Formula, Symmetry, System, Method, Result
monoclinic LaGa3Al4O12, "Cm, no. 8", -, rMS-RPBEl, electron effective mass 0.39 electron masses
Mg8AuAl2, Immm, -, MACE-MPA-0 (machine-learned potential), volume 20.9 Å³ per atom
tetragonal Zr4MoGe3, "I4/mcm, no. 140", -, PET-OMat-S (machine-learned potential), elastic constant C44 29.21 GPa; Poisson's ratio (Hill average) 0.318; longitudinal speed of sound in a polycrystal 5.253 km/s; transverse speed of sound in a polycrystal 2.717 km/s; elastic Debye temperature 341.6 K
HRhS2, -, nanosheet, r2SCAN meta-GGA, lattice constant a 3.545 Å; lattice constant b 4.636 Å; height between the outermost atoms 6.108 Å
tetragonal V5W4Ru, "P4/mmm, no. 123", -, DFT (PBEsol), volume 14.0 Å³ per atom
monoclinic ordered In0.5Ga0.5P0.5Sb0.5(010) surface, "Cm, no. 8", film thickness 8.5 Å, MS-B86bl, ionization energy 4.87 eV
trigonal Pd2AuTe6(11-20) surface, "P-31m, no. 162", film thickness 14.2 Å, HSE06 hybrid DFT, density of states within about 0.2 eV of the Fermi level 0.278 states/eV per atom
monoclinic ordered In0.5Ga0.5S0.5Se0.5, "C2/m, no. 12", "Al_Ga center, on 1 of 6 sublattice sites", r²SCAN+D3(BJ), lattice constant a 10.71 Å; lattice constant b 3.850 Å; lattice constant c 10.09 Å; mean distance from the doped site to its 4 nearest neighbours 2.409 Å; change in volume per atom -0.004 %